DFT results

Crystal  Space group  System  Method  Result
Cu5Se4O12Cl2  P2_1/c, no. 14  -  r2SCAN  NN Se–O separation 1.69 Å; NN Cu–O separation 1.90 Å; NN Cu–Cl separation 2.29 Å
Eu4OI6  P6_3mc, no. 186  -  HSE06  calculated electronic band gap 3.21 eV
Al2PdV  P4/mmm, no. 123  -  r2SCAN  DOS at E_F 0.36 per eV per atom
USCl3  Imma, no. 74  -  r²SCAN+rVV10  V_zz at the S nucleus -2.95 ×10²¹ V/m²; EFG asymmetry parameter η at the S site 0.34; absolute value of eQV_zz/h at the sulfur nucleus 4.94 MHz; maximum sulfur nuclear quadrupole resonance (NQR) frequency 2.52 MHz
NiGeTeO6  P-31c, no. 163  -  r²SCAN+U shifted to the HSE06 gap  ordinary-ray index of refraction at a wavelength of 589 nm 2.00; refractive index for 589 nm light polarised parallel to the c-axis 1.93
NaOsBr6  C2/c  -  r²SCAN+rVV10  valence-band hole effective mass at an angle of 4° to a 1.7 m_0; hole effective mass along b 2.4 m_0; effective mass of holes at 4° to the ab-plane normal 8.7 m_0
ordered Cs0.8K0.2I  I4/mmm, no. 139  -  r²SCAN+rVV10  VB1–VB2 splitting 0.00 eV
6H-Ir2Ba3LiO9  -  -  r2SCAN  electron effective mass m* 4.50 m_0
Bi3Ca4Sr2F2  I4/mmm, no. 139  -  r²SCAN+rVV10  compression modulus 42 GPa
MoMnF6  P-1, no. 2  -  r²SCAN+SOC  magnetocrystalline anisotropy constant 0.42 MJ/m³; magnetic anisotropy energy (MAE) 0.15 meV per magnetic atom
Sn2ZnAu  R3m, no. 160  -  r2SCAN  avg. Bader charge (Au) -0.90 e; avg. Bader charge (Zn) 0.22 e; avg. Bader charge (Sn) 0.34 e
Gd2YMg3AgAu2  Amm2  155Gd Mössbauer spectrum  r2SCAN  isomer shift δ at the Gd site referred to a source embedded in SmPd3 0.29 mm/s; e²qQ for Gd 2.98 mm/s; V_zz at the Gd nucleus 6.78 ×10²¹ V/m²; EFG asymmetry parameter η at the Gd site 0.34
CuCoTi  Cmcm, no. 63  -  r2SCAN  unscreened free-carrier plasma energy ħω_p 3.72 eV; lowest of the three principal unscreened plasma energies 3.16 eV; lowest plasmon energy ħω_pl 15.10 eV; −Re(ε)/Im(ε) at a wavelength of 633 nm 0.01; solar absorptance at zero transmittance 37 %; light transmittance τ_v of a 10 nm layer 16 %
C13H21NaO4  P1  -  r²SCAN+rVV10  NN H–O separation 0.98 Å; NN H–C separation 1.08 Å; NN C–O separation 1.25 Å; C–C nearest-neighbor distance 1.39 Å; NN Na–O separation 2.28 Å
Rb6OTe2  P-3m1, no. 164  -  r²SCAN+rVV10 shifted to the HSE06 gap  calculated absorption edge offset above E_g 0.08 eV; photon energy hν at the 10 per micron onset of direct absorption 3.38 eV; direct absorption coefficient at 589 nm 0.00 per μm; ideal solar cell efficiency for a 0.5 μm thick absorber with direct absorption only 9.7 %
PdNi3Sr2Sb4  P-4m2, no. 115  -  r2SCAN  Bader volume averaged over Sr sites 18.6 Å³; Bader volume averaged over Ni sites 16.4 Å³; Bader volume averaged over Pd sites 21.2 Å³; Bader volume averaged over Sb sites 26.3 Å³
C12H16Br2N4NiO4  P21/c  -  r²SCAN+rVV10  absolute value of eQV_zz/h at the bromine nucleus 42.3 MHz; maximum bromine nuclear quadrupole resonance (NQR) frequency 23.2 MHz
PdNiV6  Pm-3, no. 200  -  r2SCAN  slope of ln(magnetic moment) vs. ln(volume) 5.96; bulk modulus 191 GPa
NaNd2IrO6  P21/c  -  r2SCAN  maximum atomic-sphere spin moment excluding 4f moments 0.83 μB; total energy of the lowest non-AM ordering minus that of the lowest AM ordering -11 meV per magnetic atom
Zn3PdSr2  Pmm2, no. 25  -  r2SCAN  ε_1 at 633 nm -11; ε″(633 nm) 8.1
PuKBr5  C2/c, no. 15  -  r²SCAN+U  V_zz at the K nucleus -0.32 ×10²¹ V/m²; EFG asymmetry parameter η at the K site 0.39; absolute value of eQV_zz/h at the potassium nucleus 0.462 MHz; maximum potassium nuclear quadrupole resonance (NQR) frequency 0.237 MHz
Sc8La  I4/mmm, no. 139  -  r2SCAN  E_f 0.10 eV per atom
Ga2ZnAuSc4  R-3m, no. 166  -  r2SCAN  compression modulus 92 GPa
Ga2InTi9  P4/mmm, no. 123  -  r2SCAN  NN Ti–Ga separation 2.82 Å; Ti–Ti nearest-neighbor distance 2.83 Å; NN Ti–In separation 2.89 Å
RuHfTe  F-43m, no. 216  -  r2SCAN  Pugh's ratio B/G 2.35; longitudinal wave speed c_L 4.72 km/s; transverse acoustic velocity 2.46 km/s; mean acoustic wave velocity 2.76 km/s; Debye temperature 300 K; minimum lattice thermal conductivity κ_min 0.72 W/(m K)
CoYBa2O5  P2_1/c, no. 14  -  HSE06  calculated electronic band gap 3.31 eV
Mn2YGeC  Cmcm, no. 63  -  r2SCAN  cell volume per atom 15.0 Å³/atom
PtPdLi2H6  R-3, no. 148  -  r2SCAN  position of the reflectivity dip 610 nm; reflectance R(λ_dip) 41 %
MnCu2YSr2O7  Ima2, no. 46  -  HSE06  calculated electronic band gap 2.17 eV
HoRhIn  P-62m  -  r2SCAN  volume-specific absorption cross-section σ_abs/V of a small sphere in H₂O (400–700 nm) 17 μm²/μm³; volume-specific absorption cross-section σ_abs/V of a small sphere in H₂O (700–1350 nm) 6.2 μm²/μm³
Dy4RhCd  F-43m  -  r2SCAN  E_f -0.55 eV per atom
HfPu3Tl3S8  R-3m, no. 166  -  r²SCAN+rVV10 shifted to the HSE06 gap  calculated absorption edge offset above E_g 0.00 eV; photon energy hν at the 10 per micron onset of direct absorption 2.53 eV; direct absorption coefficient at 589 nm 3.6 per μm; ideal solar cell efficiency for a 0.5 μm thick absorber with direct absorption only 21.6 %